Crystal & Case & Theory & Remark & Projectile–C d_min over the whole run [angstrom] & Projectile–H d_min over the whole run [angstrom] & Projectile–O d_min over the whole run [angstrom] & Projectile–Si d_min over the whole run [angstrom] \\
\hline
amorphous SiO2 carrying 2.1 Me3SiO and 2.1 OH per square nanometre & one impact of a neutral 50 eV Ar atom, along the normal, straight-in line passing 1.65 Å from H (z = +1.5 Å) and 0.92 Å from O (z = −1.2 Å), z from the top, slab at 0 K & r2SCAN molecular dynamics & one trajectory, not a mean; a learned potential made the glass & 2.57 & 1.79 & 1.58 & 1.98 \\